DFT results

| compound | symmetry | system | theory | remark | result |
|---|---|---|---|---|---|
| BaGa2As2O7 | R32 | holes | r2SCAN with spin–orbit coupling | - | highest power factor over relaxation time (300 K) 18 ×10¹⁰ W/(m K² s); highest power factor over relaxation time (600 K) 23 ×10¹⁰ W/(m K² s); highest power factor over relaxation time (900 K) 23 ×10¹⁰ W/(m K² s) |
| Ba4BiOP | #107 | n-type carriers | r2SCAN with spin–orbit coupling | The undoped crystal's own electrons and holes change the coefficient by 10 μV/K or more up to 10¹⁸ per cm³ at 600 K and up to 10¹⁹ at 900 K, and the second set's often at heavier doping and lower temperature too. Those values hang on the gap, and on giving electrons and holes the same relaxation time. r2SCAN usually makes a gap too narrow. HSE06 gives these bands a gap of 0.69 eV | highest power factor over relaxation time (with a coefficient of at least 100 microvolt per K, 300 K) 2.6 ×10¹⁰ W/(m K² s); highest power factor over relaxation time (with a coefficient of at least 100 microvolt per K, 600 K) 6.8 ×10¹⁰ W/(m K² s); highest power factor over relaxation time (with a coefficient of at least 100 microvolt per K, 900 K) 16 ×10¹⁰ W/(m K² s) |
| barium yttrium oxide (BaY2O4) | #62 | hole carriers | r2SCAN with spin–orbit coupling | - | highest power factor over relaxation time (300 K) 9.0 ×10¹⁰ W/(m K² s); highest power factor over relaxation time (600 K) 15 ×10¹⁰ W/(m K² s); highest power factor over relaxation time (900 K) 16 ×10¹⁰ W/(m K² s) |
| lanthanum ammonium sulfate (NH4La(SO4)2) | #11 | n-type carriers | r2SCAN with spin–orbit coupling | The electrons are so heavy that they may hop rather than move in bands, which the calculation assumes | highest power factor over relaxation time (300 K) 0.61 ×10¹⁰ W/(m K² s); highest power factor over relaxation time (600 K) 0.39 ×10¹⁰ W/(m K² s); highest power factor over relaxation time (900 K) 0.31 ×10¹⁰ W/(m K² s) |
| ordered MgSe0.75S0.25 | #160 | n-type carriers | HSE06 with spin–orbit coupling | - | highest power factor over relaxation time (300 K) 1.9 ×10¹⁰ W/(m K² s); highest power factor over relaxation time (600 K) 6.5 ×10¹⁰ W/(m K² s); highest power factor over relaxation time (900 K) 17 ×10¹⁰ W/(m K² s) |
| platinum(IV) fluoride (PtF4) | #43 | n-type carriers | r2SCAN with spin–orbit coupling | The electrons are so heavy that they may hop rather than move in bands, which the calculation assumes | highest power factor over relaxation time (300 K) 15 ×10¹⁰ W/(m K² s); highest power factor over relaxation time (600 K) 19 ×10¹⁰ W/(m K² s); highest power factor over relaxation time (900 K) 18 ×10¹⁰ W/(m K² s) |
| BaLu2O4 | #227 | hole carriers | r2SCAN with spin–orbit coupling | - | highest power factor over relaxation time (300 K) 22 ×10¹⁰ W/(m K² s); highest power factor over relaxation time (600 K) 24 ×10¹⁰ W/(m K² s); highest power factor over relaxation time (900 K) 22 ×10¹⁰ W/(m K² s) |
| Ba2MgSi2O7 | C2/c | holes | r2SCAN with spin–orbit coupling | - | highest power factor over relaxation time (300 K) 7.6 ×10¹⁰ W/(m K² s); highest power factor over relaxation time (600 K) 11 ×10¹⁰ W/(m K² s); highest power factor over relaxation time (900 K) 11 ×10¹⁰ W/(m K² s) |
| AsBa2NZn | #11 | hole carriers | HSE06 with spin–orbit coupling | - | highest power factor over relaxation time (300 K) 13 ×10¹⁰ W/(m K² s); highest power factor over relaxation time (600 K) 23 ×10¹⁰ W/(m K² s); highest power factor over relaxation time (900 K) 31 ×10¹⁰ W/(m K² s) |
| BaO3Zn2 | #71 | hole carriers | HSE06 with spin–orbit coupling | - | highest power factor over relaxation time (300 K) 17 ×10¹⁰ W/(m K² s); highest power factor over relaxation time (600 K) 34 ×10¹⁰ W/(m K² s); highest power factor over relaxation time (900 K) 55 ×10¹⁰ W/(m K² s) |
| trilithium heptaphosphide (Li3P7) | #19 | hole carriers | HSE06 with spin–orbit coupling | - | highest power factor over relaxation time (300 K) 5.9 ×10¹⁰ W/(m K² s); highest power factor over relaxation time (600 K) 13 ×10¹⁰ W/(m K² s); highest power factor over relaxation time (900 K) 17 ×10¹⁰ W/(m K² s) |
| BaSrO2 | P4/mmm | holes | r2SCAN with spin–orbit coupling | - | highest power factor over relaxation time (300 K) 13 ×10¹⁰ W/(m K² s); highest power factor over relaxation time (600 K) 44 ×10¹⁰ W/(m K² s); highest power factor over relaxation time (900 K) 84 ×10¹⁰ W/(m K² s) |